At the r2SCAN level, D019 Ti3In (P63/mmc) shows an energy of formation of -0.19 eV/atom.

According to PET-OMAD-S (machine-learned potential), KIn2 (Imma, #74) has an energy of formation of -0.17 eV/atom.

According to PBEsol, MgCd2ZnSO3 (Pm, #6) has an energy of formation of -1.38 eV/atom.

According to optB86b-vdW, VPd (P4/mmm, #123) has an energy of formation of -0.20 eV/atom.

At the PBEsol level, MgRhNi2C (P4/mmm, #123) shows an energy of formation of -0.21 eV/atom.

At the MS2 level, Ti2C (R-3m) (remark: doubtful: it includes the strain energy of another functional's geometry) shows an energy of formation of -0.68 eV/atom.

At the LAK level, Cs2HgGeS4 (C2) (remark: doubtful: it includes the strain energy of another functional's geometry) shows an energy of formation of -0.90 eV/atom.

According to r²SCAN-L, Al4PAsSb2 (P-4m2, #115) has an energy of formation of -0.42 eV/atom.